Computed values

Formula  Symmetry  Case  Functional  Result  experiment
AgAsSe2  #156  -  PBE  calculated smallest direct gap 0.473 eV  AgAsSe2 (rocksalt (B1), Fm-3m): band gap 0.9 eV
Ge2SbGaTe5  #156  ordering with P3m1 symmetry, 20% of pairs unlike  SCAN  density of states within about 0.4 eV of the Fermi level 0.358 states/eV per atom  -